{"formula": "ordered Mg0.75Zn0.25O", "sg": "#221", "case": "zinc vacancy", "xc": "r2SCAN with HSE06 band edges", "remark": "further charges may be stable", "(1-/2-) thermodynamic transition level above the valence band edge [eV]": 0.98, "(1-/2-) thermodynamic transition level below the conduction band edge [eV]": 3.22}
{"formula": "Ge5Si11", "sg": "Cm", "case": "N on Ge's site, site 2a at 0.53 0 0.61", "xc": "r2SCAN with HSE06 band edges", "(1+/0) thermodynamic transition level above the valence band edge [eV]": 0.09, "(1+/0) thermodynamic transition level below the conduction band edge [eV]": 0.96, "(0/1-) thermodynamic transition level above the valence band edge [eV]": 0.72, "(0/1-) thermodynamic transition level below the conduction band edge [eV]": 0.33}
{"formula": "YScO3", "sg": "Ibca", "case": "interstitial Y", "xc": "HSE06", "(0/1-) thermodynamic transition level above the valence band edge [eV]": 5.19, "(0/1-) thermodynamic transition level below the conduction band edge [eV]": 0.45, "(1-/2-) thermodynamic transition level above the valence band edge [eV]": 5.27, "(1-/2-) thermodynamic transition level below the conduction band edge [eV]": 0.37, "(2-/3-) thermodynamic transition level above the valence band edge [eV]": 5.48, "(2-/3-) thermodynamic transition level below the conduction band edge [eV]": 0.16}
{"formula": "ordered Mg0.125Zn0.875Se", "sg": "#216", "case": "zinc interstitial", "xc": "r2SCAN with HSE06 band edges", "remark": "further charges may be stable", "(2+/0) thermodynamic transition level above the valence band edge [eV]": 1.99, "(2+/0) thermodynamic transition level below the conduction band edge [eV]": 0.50}
{"formula": "rock-salt strontium monoxide", "case": "nitrogen replacing oxygen", "xc": "r2SCAN with HSE06 band edges", "(1+/0) thermodynamic transition level above the valence band edge [eV]": 1.18, "(1+/0) thermodynamic transition level below the conduction band edge [eV]": 3.62, "(0/1-) thermodynamic transition level above the valence band edge [eV]": 2.59, "(0/1-) thermodynamic transition level below the conduction band edge [eV]": 2.21}
{"formula": "ZnInPS", "sg": "#160", "case": "sulfur-on-phosphorus antisite", "xc": "r2SCAN with HSE06 band edges", "(1+/0) thermodynamic transition level above the valence band edge [eV]": 1.68, "(1+/0) thermodynamic transition level below the conduction band edge [eV]": 0.02}
{"formula": "rutile hafnium(IV) oxide", "sg": "#136", "case": "tantalum replacing hafnium", "xc": "r2SCAN with HSE06 band edges", "(2-/3-) thermodynamic transition level above the valence band edge [eV]": 5.21, "(2-/3-) thermodynamic transition level below the conduction band edge [eV]": 0.42}
{"formula": "Ba2HfTiO6", "sg": "#99", "case": "iron replacing hafnium", "xc": "HSE06", "(1-/2-) thermodynamic transition level above the valence band edge [eV]": 2.73, "(1-/2-) thermodynamic transition level below the conduction band edge [eV]": 1.32}